Computed values

Crystal & Space group & Functional & Energy of mixing from W and Ta in the Im-3m structure [meV/atom] & Poisson's ratio (Hill average) & Longitudinal speed of sound in a polycrystal [km/s] & Transverse speed of sound in a polycrystal [km/s] & Elastic Debye temperature [K] \\
\hline
W$_{5}$Ta$_{3}$ & Im$\bar{3}$m & r²SCAN & -102.2 & 0.341 & 4.697 & 2.308 & 303.0 \\